Computed values

Within r2SCAN, an O atom (bonded to 3 Ga; 3.96 Å from the defect) at an O vacancy (charge +2; the missing O was bonded to 3 Ga; nearest metals Ga at 2.0 Å, Ga at 2.2 Å, Ga at 2.6 Å, Ga at 3.1 Å and Ga at 3.4 Å) in Ga₂O₃ (amorphous) (remark: such values missed their lab check; a learned potential made the glass) is found to have a quadrupole coupling C_Q of ¹⁷O of 5.14 MHz and a field-gradient asymmetry η of 0.23.
a free-standing (010) film of 4 cation layers cut from polar orthorhombic (Pca21) Hf0.5Zr0.5O2 (polar axis c, Hf and Zr in alternate planes, with 2 H2O taken up on each face per 27 Å² cell) was studied in PBEsol on r²SCAN+rVV10 geometries (remark: the same calculation in r2SCAN+rVV10 missed its lab check), where its surface energy (mean of both faces, relative to the crystal and free H2O at 0 K) equals -0.19 J/m².
Rh on Si's site in 3C-SiC (F-43m) (3C polytype, charge 0, spin 1/2, about C3v symmetry, nucleus: C with 3 Si at 1.86 Å and 1 Rh at 2.03 Å, 2.03 Å from the atom with the most spin) was studied in r²SCAN on HSE06 geometries, where its net spin on the atom (in its Voronoi cell) equals 0.162 electrons.
Within r²SCAN+rVV10, t-phase HfO₂ (P42/nmc) with 6.25% Gd (cation-site basis) and 1.56% compensating O vacancies (O-site basis) (clamped to the polar phase's (001) plane at +2% biaxial strain, in its own lowest orientation, one quasi-random Hf30Gd2O63 cell) (remark: the tetragonal cell is distorted, and is tetragonal only on average) is found to have a mean Bader charge of Gd of 2.23 e.
The O–O complex (Oᵢ–Oᵢ) in hexagonal La₂O₃ (No. 164) (charge -2, at a 6-fold site of O, C1 symmetry, atom: the defect's O nearest to O, with 1 O and 4 La as neighbours) was studied in r2SCAN, where its single-atom (Einstein) wavenumber (stiffest axis, with all other atoms held) equals 674 cm-1, its single-atom (Einstein) wavenumber (middle axis, with all other atoms held) equals 345 cm-1 and its single-atom (Einstein) wavenumber (softest axis, with all other atoms held) equals 293 cm-1.
Within harmonic transition-state theory on rev-vdW-DF2, the decomposition of AlH(CH₃)₂* to AlH(CH₃)* + CH₃* on N(CH₃)₂-covered Al/Sc-terminated Al₃Sc(111) at 4.3 N(CH₃)₂/nm² (1.16 nm² cell) (remark: this method missed its lab check on clean surfaces' barriers; the barrier may be far too high, as the path may not begin at the reactant's lowest pose; the surface itself rearranges) is found to have a log10 of the forward rate constant in s⁻¹ (200 °C) of -2.1, a log10 of the forward rate constant in s⁻¹ (300 °C) of 0.5, a log10 of the forward rate constant in s⁻¹ (400 °C) of 2.3 and a log10 of the reaction probability per collision from the gas (300 °C, if the layer doesn't block it) of -5.5.
Within DD-PBE0 on HSE06 geometries, the vacancy–Te complex (v_Ga–Te_P) in zinc blende GaP (No. 216) (charge -1, spin 1/2, about Cs symmetry) is found to have a net spin on all the Ga atoms of 0.09 electrons, a net spin on all the P atoms of 0.90 electrons and a net spin on all the Te atoms of 0.01 electrons.
Within r2SCAN, a Ga atom (bonded to 4 O; 3.52 Å from the defect) at an O vacancy (charge +2; the missing O was bonded to 1 In and 2 Ga; nearest metals Ga at 2.1 Å, Ga at 2.3 Å, In at 3.2 Å, In at 3.4 Å and Ga at 3.5 Å) in amorphous indium gallium zinc oxide with an atomic ratio of In:Ga:Zn = 1:2:1 (remark: such values missed their lab check; a learned potential made the glass; the structure isn't a minimum in HSE06; includes a lasting rearrangement of the glass) is found to have a quadrupole coupling C_Q of ⁷¹Ga of 25.8 MHz and a field-gradient asymmetry η of 0.40.